Relaxed structures from a DFT study of Al substituting for Si at the (101) twin boundary in C54 TiSi2

They can include metastable forms and reference structures, such as a clean host or a free molecule. Learned potentials proposed many of the starting structures, and made any amorphous part.

A slab (AlSi111Ti56, net moment 0.6 μB), relaxed in r2SCAN with the first 20 atoms held:
168
Lattice="8.228 4.885 0 -8.228 4.885 0 0 0 39.89" pbc="T T F"
Ti 1.039 1.684 16.907
Ti -5.15 4.126 16.907
Ti 3.078 4.126 16.907
Ti 1.039 6.569 16.907
Si 2.454 2.659 18.899
Ti -3.07 2.854 18.903
Si -0.406 2.855 18.904
Si -6.565 5.101 18.899
Si 1.663 5.101 18.899
Si -3.705 5.297 18.904
Ti -1.041 5.296 18.903
Si 4.523 5.297 18.904
Ti 7.187 5.296 18.903
Si 2.454 7.544 18.899
Ti -3.07 7.739 18.903
Si -0.406 7.74 18.904
Ti 1.041 1.681 20.889
Ti -5.151 4.123 20.889
Ti 3.077 4.123 20.889
Ti 1.041 6.566 20.889
Si 1.535 3.139 6.354
Si -3.587 3.261 6.38
Si -5.61 5.852 6.443
Si 1.378 8.614 6.447
Si -0.475 0.764 6.52
Ti -1.056 3.183 6.485
Si 4.45 3.211 6.492
Ti 5.183 5.648 6.527
Ti -3.049 5.659 6.499
Ti -1.137 8.082 6.506
Si -0.471 5.65 6.57
Si 2.788 6.592 6.588
Ti 3.065 4.389 8.393
Ti 1.035 1.869 8.507
Ti -5.154 4.319 8.468
Si -2.343 4.337 8.542
Si 0.346 4.342 8.482
Si -4.417 6.806 8.549
Ti 1.013 6.822 8.471
Si -1.749 1.907 8.562
Si 5.852 4.337 8.569
Si -1.793 6.781 8.57
Si 0.235 9.231 8.594
Si 3.917 6.777 8.693
Ti -1.031 0.628 10.637
Ti -3.078 3.066 10.629
Si -0.279 3.076 10.615
Si 2.376 3.11 10.574
Ti 5.145 3.06 10.64
Si -6.47 5.531 10.616
Si -3.818 5.504 10.629
Ti -1.031 5.507 10.622
Si 1.74 5.545 10.587
Si 2.354 7.98 10.613
Si 4.414 5.486 10.683
Si -0.309 7.946 10.651
Si -2.358 1.799 12.707
Si 0.309 1.799 12.692
Si -4.423 4.237 12.703
Si -1.74 4.242 12.701
Ti 1.035 4.24 12.694
Si 3.793 4.232 12.72
Si 6.478 4.237 12.706
Ti -5.142 6.684 12.692
Si -2.364 6.677 12.705
Si 0.315 6.677 12.7
Ti 3.081 6.678 12.7
Ti 1.028 9.123 12.704
Si -0.3 0.524 14.766
Si 1.759 2.946 14.787
Si -3.807 2.964 14.767
Ti -1.028 2.963 14.773
Si 4.422 2.961 14.772
Si -5.87 5.39 14.787
Ti -3.081 5.402 14.774
Si -0.303 5.407 14.766
Si 2.354 5.39 14.793
Ti 5.146 5.404 14.774
Ti -1.028 7.848 14.773
Si 1.76 7.832 14.791
Si -1.756 1.69 16.836
Si -2.354 4.132 16.837
Si 5.875 4.133 16.837
Si -1.757 6.575 16.836
Si 0.292 4.123 16.863
Si -4.404 6.565 16.864
Si 3.824 6.566 16.862
Si 0.292 9.009 16.862
Si 0.291 4.121 20.943
Si -4.402 6.564 20.944
Si 3.827 6.564 20.943
Si 0.291 9.007 20.944
Si -1.756 1.691 20.973
Si -2.355 4.133 20.973
Si 5.874 4.133 20.973
Si -1.756 6.575 20.972
Si -0.305 0.525 23.04
Si 1.76 2.939 23.003
Si -3.807 2.969 23.039
Ti -1.03 2.967 23.04
Si 4.422 2.968 23.037
Si -5.871 5.382 23.005
Ti -3.08 5.409 23.04
Si -0.306 5.41 23.037
Si 2.357 5.381 23.003
Ti 5.147 5.409 23.039
Ti -1.03 7.85 23.038
Si 1.761 7.824 23.004
Si -2.362 1.807 25.117
Si 0.313 1.787 25.11
Si -4.417 4.234 25.112
Ti 1.033 4.224 25.082
Si 3.805 4.231 25.107
Si 6.476 4.249 25.113
Si -1.747 4.252 25.12
Ti -5.141 6.672 25.088
Si -2.365 6.692 25.121
Si 0.313 6.67 25.104
Ti 3.088 6.672 25.083
Ti 1.032 9.113 25.085
Ti -1.034 0.63 27.201
Ti -3.081 3.08 27.207
Si -0.309 3.074 27.185
Si 2.376 3.059 27.173
Ti 5.149 3.077 27.214
Si -6.472 5.501 27.169
Si -3.809 5.521 27.197
Ti -1.037 5.525 27.216
Si 1.746 5.491 27.162
Si 4.43 5.515 27.179
Si 2.367 7.942 27.168
Si -0.321 7.954 27.166
Si 0.311 4.323 29.244
Ti 1.053 6.782 29.215
Si 3.808 6.775 29.235
Si 0.288 9.202 29.208
Si -1.757 1.927 29.282
Ti 1.042 1.891 29.254
Ti -5.153 4.341 29.254
Ti 3.083 4.338 29.257
Si -2.34 4.371 29.315
Si 5.851 4.379 29.314
Si -4.393 6.791 29.277
Si -1.725 6.83 29.36
Si -0.192 0.741 31.194
Si -3.904 3.168 31.301
Si -5.88 5.622 31.33
Si 2.348 5.608 31.323
Al -0.319 5.651 31.308
Si 1.678 8.026 31.334
Ti -1.066 3.108 31.444
Si 1.717 3.198 31.354
Si 4.437 3.187 31.402
Ti -3.151 5.591 31.397
Ti 5.127 5.657 31.426
Ti -1.081 8.186 31.532
Si 3.658 4.477 33.341
Si 6.906 5.454 33.303
Ti 3.061 2.017 33.399
Ti -7.159 4.493 33.382
Si -4.607 4.467 33.371
Si -1.499 4.718 33.406
Ti 2.96 6.906 33.401
Si 0.303 6.958 33.422
Si 0.528 2.103 33.532
Si -2.757 2.572 33.45
Ti 1.079 4.499 33.451
Si -2.555 6.919 33.494

A slab (AlSi111Ti56, net moment 1 μB), relaxed in r2SCAN with the first 20 atoms held:
168
Lattice="8.228 4.885 0 -8.228 4.885 0 0 0 39.89" pbc="T T F"
Ti 1.039 1.684 16.907
Ti -5.15 4.126 16.907
Ti 3.078 4.126 16.907
Ti 1.039 6.569 16.907
Si 2.454 2.659 18.899
Ti -3.07 2.854 18.903
Si -0.406 2.855 18.904
Si -6.565 5.101 18.899
Si 1.663 5.101 18.899
Si -3.705 5.297 18.904
Ti -1.041 5.296 18.903
Si 4.523 5.297 18.904
Ti 7.187 5.296 18.903
Si 2.454 7.544 18.899
Ti -3.07 7.739 18.903
Si -0.406 7.74 18.904
Ti 1.041 1.681 20.889
Ti -5.151 4.123 20.889
Ti 3.077 4.123 20.889
Ti 1.041 6.566 20.889
Si 1.535 3.139 6.354
Si -3.586 3.261 6.38
Si -5.609 5.852 6.443
Si 1.377 8.614 6.447
Si -0.476 0.764 6.52
Ti -1.056 3.182 6.485
Si 4.45 3.211 6.492
Ti 5.183 5.648 6.527
Ti -3.049 5.659 6.498
Ti -1.137 8.082 6.506
Si -0.471 5.65 6.57
Si 2.788 6.593 6.588
Ti 3.065 4.389 8.393
Ti 1.035 1.869 8.507
Ti -5.154 4.319 8.468
Si -2.343 4.337 8.542
Si 0.346 4.342 8.482
Si -4.417 6.806 8.55
Ti 1.013 6.822 8.471
Si -1.749 1.907 8.562
Si 5.852 4.337 8.569
Si -1.794 6.781 8.57
Si 0.235 9.231 8.594
Si 3.916 6.777 8.694
Ti -1.031 0.628 10.637
Ti -3.078 3.066 10.629
Si -0.279 3.076 10.615
Si 2.376 3.11 10.574
Ti 5.145 3.06 10.64
Si -6.47 5.531 10.616
Si -3.818 5.504 10.629
Ti -1.031 5.507 10.622
Si 1.74 5.545 10.587
Si 2.354 7.98 10.613
Si 4.414 5.486 10.684
Si -0.309 7.946 10.651
Si -2.359 1.799 12.707
Si 0.309 1.799 12.693
Si -4.423 4.237 12.703
Si -1.74 4.242 12.701
Ti 1.035 4.24 12.694
Si 3.793 4.232 12.72
Si 6.478 4.237 12.706
Ti -5.142 6.684 12.692
Si -2.364 6.677 12.705
Si 0.315 6.677 12.7
Ti 3.081 6.678 12.7
Ti 1.028 9.123 12.704
Si -0.3 0.524 14.766
Si 1.759 2.946 14.787
Si -3.807 2.964 14.767
Ti -1.028 2.963 14.773
Si 4.422 2.961 14.772
Si -5.87 5.39 14.787
Ti -3.081 5.402 14.774
Si -0.303 5.407 14.766
Si 2.354 5.39 14.793
Ti 5.146 5.404 14.774
Ti -1.028 7.848 14.773
Si 1.76 7.832 14.791
Si -1.757 1.69 16.836
Si -2.354 4.132 16.836
Si 5.874 4.133 16.836
Si -1.757 6.575 16.836
Si 0.292 4.123 16.863
Si -4.404 6.565 16.864
Si 3.824 6.566 16.862
Si 0.292 9.009 16.862
Si 0.291 4.122 20.944
Si -4.402 6.564 20.943
Si 3.826 6.564 20.943
Si 0.291 9.007 20.943
Si -1.756 1.689 20.973
Si -2.354 4.132 20.972
Si 5.874 4.133 20.972
Si -1.757 6.574 20.972
Si -0.304 0.526 23.039
Si 1.761 2.94 23.005
Si -3.805 2.966 23.036
Ti -1.03 2.966 23.038
Si 4.423 2.967 23.038
Si -5.873 5.382 23.003
Ti -3.081 5.406 23.037
Si -0.304 5.41 23.038
Si 2.357 5.382 23.004
Ti 5.147 5.408 23.038
Si 1.761 7.824 23.004
Ti -1.028 7.85 23.038
Si -2.362 1.804 25.116
Si 0.309 1.79 25.109
Si -4.425 4.227 25.101
Si -1.748 4.246 25.117
Ti 1.031 4.23 25.087
Si 3.805 4.229 25.108
Si 6.479 4.245 25.113
Ti -5.143 6.67 25.085
Si -2.358 6.69 25.11
Si 0.31 6.674 25.109
Ti 3.085 6.669 25.086
Ti 1.031 9.115 25.086
Ti -1.023 0.629 27.196
Ti -3.085 3.076 27.205
Si -0.308 3.076 27.191
Si 2.363 3.062 27.17
Ti 5.15 3.068 27.202
Si -6.476 5.501 27.172
Si -3.791 5.509 27.164
Ti -1.03 5.518 27.204
Si 1.745 5.505 27.175
Si 4.43 5.51 27.18
Si 2.369 7.941 27.172
Si -0.307 7.955 27.186
Ti -5.148 4.333 29.248
Si -4.415 6.754 29.207
Si -1.752 1.912 29.268
Ti 1.04 1.902 29.251
Si 0.289 4.345 29.277
Ti 3.077 4.329 29.258
Si -2.375 4.383 29.311
Si 5.878 4.36 29.279
Si -1.734 6.813 29.3
Ti 1.036 6.78 29.258
Si 3.815 6.774 29.251
Si 0.304 9.223 29.251
Si 4.31 3.155 31.203
Si -0.225 0.747 31.322
Si -3.802 3.19 31.331
Ti -1.061 3.157 31.342
Si -5.866 5.609 31.342
Si 2.356 5.607 31.335
Si 1.799 8.051 31.318
Si 1.717 3.168 31.371
Si -0.311 5.605 31.415
Ti 5.162 5.593 31.412
Ti -1.002 8.076 31.403
Ti -3.042 5.654 31.507
Si 0.486 6.926 33.319
Si -2.764 7.784 33.3
Ti 3.038 2.024 33.396
Ti -7.092 4.445 33.396
Si -4.468 4.466 33.369
Ti 1.156 4.51 33.439
Si 6.84 4.932 33.399
Ti 3.071 6.919 33.383
Si -2.599 2.203 33.462
Si 3.672 4.516 33.478
Al 0.243 2.091 33.595
Si -1.358 4.263 33.627
